First-principles data

1. alpha-cristobalite SiO₂ (101) surface bearing 4.9 F per square nanometre, ligand transfer F* + AlF(CH3)2 → CH3* + AlF2(CH3), which hands CH3 to a top Si atom (originally bonded to 3 O and 1 F), periodic surface cell, 1.63 nm² in area: rev-vdW-DF2//r2SCAN+rVV10 (remark: not checked against measurements) adsorption energy before reaction (negative if bound) -0.46 eV, ΔE (separated reactants → separated products) -0.67 eV, ΔE from separated reactants to adsorbed products, prior to desorption -1.15 eV, reaction energy of the product desorption step 0.48 eV